Computed values

Formula & Space group & Theory & in-plane effective mass of holes [m₀] & m$_{h}$* (DOS) [m₀] & Effective valence band density of states (300 K) [cm⁻³] & VB1–VB2 splitting in the spin channel of the VBM [eV] & Energy distance to the opposite-spin VBM [eV] \\
\hline
U$_{2}$I$_{6}$Br & P1, triclinic & r²SCAN+U & 19 & 5.3 & 3.1e+20 & 0.32 & 1.05 \\
MgMnCl6 & C2 & r²SCAN+U+rVV10 & 3.8 & 2.4 & 9.2e+19 & 0.06 & 0.05 \\